DFT results

The (001) surface of Lu2TiO5 (space group Cmcm) (5.1 Å film) was studied in HSE06 hybrid DFT, where its mean nearest-neighbour distance equals 1.978 Å, its film thickness t from the outermost nuclear positions equals 3.505 Å and its minimum nearest-neighbour distance equals 1.778 Å.
Within DFT (PBEsol), the (110) surface plane of Au₈Sn (space group No. 139) (film thickness 12.5 Å) is found to have a mean nearest-neighbour distance of 2.857 Å, a film thickness t from the outermost nuclear positions of 10.40 Å and a minimum nearest-neighbour distance of 2.835 Å.
Within r2SCAN meta-GGA, the (101) surface plane of Zr₄PtAg (space group No. 123) (film thickness 9.5 Å) is found to have a mean nearest-neighbour distance of 2.882 Å, a film thickness t from the outermost nuclear positions of 8.298 Å and a minimum nearest-neighbour distance of 2.707 Å.
The (100) surface plane of Sc₅Co₂In₄ (space group No. 55) (film thickness 11.2 Å) was studied in r2SCAN meta-GGA, where its mean nearest-neighbour distance equals 2.676 Å, its film thickness t from the outermost nuclear positions equals 10.71 Å and its minimum nearest-neighbour distance equals 2.422 Å.
Within r2SCAN meta-GGA, the (10-10) surface plane of Mg₃RhCu₂ (space group No. 164) (film thickness 3.8 Å) is found to have a mean nearest-neighbour distance of 2.513 Å, a film thickness t from the outermost nuclear positions of 2.926 Å and a minimum nearest-neighbour distance of 2.460 Å.
Within r2SCAN meta-GGA, the (100) surface plane of Ta₈Nb₅ (space group No. 2) (film thickness 10.5 Å) is found to have a mean nearest-neighbour distance of 2.728 Å, a film thickness t from the outermost nuclear positions of 9.522 Å and a minimum nearest-neighbour distance of 2.568 Å.
Within r2SCAN meta-GGA, the (010) surface of Ti4CN3 (space group P2/c) (12.0 Å film) is found to have a mean nearest-neighbour distance of 2.053 Å, a film thickness t from the outermost nuclear positions of 10.41 Å and a minimum nearest-neighbour distance of 1.977 Å.
The (11-20) surface plane of V₂S₃ (space group No. 167) (film thickness 8.4 Å) was studied in r2SCAN meta-GGA (remark: doubtful: the cells may be in different spin or electronic states, so their differences needn't come from the stated change), where its mean nearest-neighbour distance equals 2.305 Å, its film thickness t from the outermost nuclear positions equals 8.232 Å and its minimum nearest-neighbour distance equals 2.250 Å.